Calculated properties

With DFT-HSE06, we obtain for an O vacancy in amorphous In-Ga-Mg oxide (In:Ga:Mg = 1:1:1) (mean over 4 sites with 1 In + 1 Ga + 1 Mg around the O site) (remark: a learned potential made the glass; probably too shallow; leaves out levels buried in the valence band) a filled Kohn-Sham defect level relative to the conduction band minimum, charge 0 of -1.63 eV.
With DFT-r2SCAN, we obtain for an H at an O vacancy site in amorphous In Mg oxide with In and Mg in the atomic ratio 5:1 (avg. over sites) (remark: a learned potential made the glass; not checked against measurements; only 6 of 12 sites gave a value; leaves out levels buried in the valence band, so may be too shallow; some of its traps are shallow in r2SCAN, and may ionise in a larger cell) a filled Kohn-Sham defect level relative to the conduction band minimum, charge -1 of -0.08 eV.